First-principles data

[DFT (PBEsol)] HoPtCuSi2 (space group P4/nmm), interstitial H (remark: 4f moments left out): binding energy of a single interstitial H atom = -0.30 eV, effective volume of one added hydrogen atom = 2.2 Å³, change in total magnetization of the cell upon insertion of one H atom = 0.00 μB
[HSE06, with the vacuum from r²SCAN+rVV10] NbBO4 (space group I4_1/amd), (101) face: HSE06 ionization potential = 8.12 eV, HSE06 electron affinity of the most stable surface = 3.85 eV
[the study of a defect in DD-RSH-CAM (on r²SCAN's structures)] SrLi2O2 (space group P-3m1), V_O defect: DD-RSH-CAM donor ionisation energy E_CBM − E_D of the anion vacancy = 2.48 eV, DD-RSH-CAM acceptor ionisation energy of the defect, measured from the valence band edge = 7.06 eV, distance of the deepest charge transition level from the closer band edge, calculated with DD-RSH-CAM = 3.76 eV
[golden-rule ionisation rates on PBE orbitals with energies matched to HSE06] 1.15 µm of AlIn3P4, doped to 1e15 cm⁻³: electron ionisation threshold energy = 3.64 eV
[optB88-vdW] HfTe2 (hafnium ditelluride) (space group P6_3mc): magnetic moment = 0.00 μB/atom
[r²SCAN+rVV10] InMgF3 (space group Pm-3m): calculated minimum vertical gap between the valence and conduction bands = 3.38 eV
[r²SCAN+U+rVV10] CrOF (space group Pmmn): maximum on-site magnetic moment = 2.45 μB, magnetisation μ_0M = 0.00 T, energy change from FM to the most stable non-FM ordering = -1 meV per magnetic atom
[r2SCAN meta-GGA] YNiC2 (space group Amm2): magnetic moment = 0.00 μB/atom